Computed values

ReRh2Pt2 (I4/mmm), (103) surface by DFT-r2SCAN => E$_{vac}$ − E$_F$ 5.03 eV
Y$_3$Ni$_2$Si$_2$ (Pbcm, No. 57), (111) surface by DFT-r2SCAN => E$_{vac}$ − E$_F$ 3.05 eV
HfZrSb (Pnma), (001) surface by DFT-r2SCAN => E$_{vac}$ − E$_F$ 3.93 eV
GeTe$_2$ (germanium ditelluride) (P$\bar{3}$m1, No. 164), (01$\bar{1}$2) surface by r2SCAN+rVV10 => E$_{vac}$ − E$_F$ 5.18 eV
DyV$_2$Ga$_4$ (I4/mmm, No. 139), (103) surface by DFT-r2SCAN => E$_{vac}$ − E$_F$ 3.69 eV
TiVGaN (P$\bar{3}$m1, No. 164), (10$\bar{1}$0) surface by DFT-r2SCAN => E$_{vac}$ − E$_F$ 3.91 eV
LiTiO$_2$ (I4$_1$/amd, No. 141), (100) surface by DFT-r2SCAN => E$_{vac}$ − E$_F$ 2.11 eV
MnFeB (C2/m, No. 12), (10$\bar{2}$) surface by DFT-r2SCAN => E$_{vac}$ − E$_F$ 4.71 eV
D019 Mg$_3$Al, (10$\bar{1}$0) surface by DFT-r2SCAN => E$_{vac}$ − E$_F$ 3.72 eV
TaGe (P2$_1$3, No. 198), (110) surface by DFT-r2SCAN => E$_{vac}$ − E$_F$ 4.69 eV
α-iron, (321) surface by DFT-r2SCAN => E$_{vac}$ − E$_F$ 4.27 eV [experiment: Fe (bcc, Im-3m): work function = 4.7 eV (photoelectric)]
Ba$_3$PdIn$_2$ (Pnma, No. 62), (001) surface by DFT-r2SCAN => E$_{vac}$ − E$_F$ 2.63 eV